Simulation summary

α-cristobalite SiO2(101) with 4.9 single silanols per nm², band of the torsion of OH bonded to B (mixed with the torsion of OH bonded to Si; the higher in wavenumber of 2 such; one mode per cell) at the reacting site before the step B-O-H* + Hf(NMe2)4 → B-O-Hf(NMe2)3* + HNMe2 (earlier: BCl3 binds at O-H and loses Cl as HCl, then H2O replaces the grafted group's Cl with OH, releasing HCl (twice)), 1.6 nm² cell by rev-vdW-DF2 (remark: not checked against measurements) -> infrared intensity per cell for polarization perpendicular to the surface 0.2 km/mol